{"compound": "perovskite BaTiO3 with 1 In for Ti and 1 Nb for Ti in 8 formula units", "system": "lowest arrangement found, stress-free, space group Cm, pseudocubic axes a ≤ b ≤ c", "method": "PBEsol", "remark": "the same calculation in r2SCAN+rVV10 missed its lab check; the cell is polar, so this may be a frozen ferroelectric's response", "wavenumber of the soft transverse optical phonon polarised along a [1/cm]": 111, "soft-mode frequency ω_s in the b direction [1/cm]": 111, "soft-mode frequency along the c axis [1/cm]": 159, "relative contribution of the soft mode to the lattice dielectric constant along a": 0.13, "fraction of the b-axis ionic permittivity due to the soft mode": 0.13, "ratio of the soft-mode dielectric strength to the ionic permittivity along c": 0.24}
{"compound": "aqueous HF + H₃O⁺ etch step on an oxidized Zr nitride surface (cluster Zr(OH)₃-NHZr(OH)₃, Zr-N bond broken)", "system": "3 additional explicit water molecules, 1 M preassociated etchant, incoming ligand binds to the metal first", "method": "PBE0-D3(BJ)/SMD//B3LYP-D4", "remark": "this method missed its lab check; the change with temperature is unreliable; the metal has fewer neighbors than in many solids, so may react far more easily than its film; the metal may hold too few waters; ωB97M-V's barriers on metals are below measured ones; forms with a further bridge, which can be much lower, were left out", "decadic logarithm of the Eyring–Polanyi rate per bond in s⁻¹ at 80 °C with the pre-formed etchant complex at 1 mol dm⁻³": 4.1}
{"compound": "bare diamond(100), with symmetric dimers (2×1)", "system": "O atom (in C5H7O2; bonded to C, and to C of the surface) of reacted acetylacetone (enol) (split into C5H7O2 (on C) and H (on C)), coverage 0.99 per nm²", "method": "r2SCAN+rVV10", "remark": "other products may be lower", "length of the O–C bond [Å]": 1.44, "adsorbate–substrate bond distance d(O–C) [Å]": 1.41, "perpendicular height above the outermost heavy atom of the adsorbate-free substrate [Å]": 1.4}
{"compound": "SrHfO₃ perovskite (2 In_Hf + 1 O vacancy per 8 f.u.)", "system": "unstressed, most stable arrangement identified, Pm space group", "method": "r2SCAN+rVV10", "remark": "not checked against measurements", "⟨Sr–X⟩ bond length [Å]": 2.670, "length of the shortest bond to any strontium atom [Å]": 2.420, "Sr effective coordination number": 7.6, "largest strontium shift from the ideal position [Å]": 0.22, "⟨Hf–X⟩ bond length [Å]": 2.079, "length of the shortest bond to any hafnium atom [Å]": 2.065}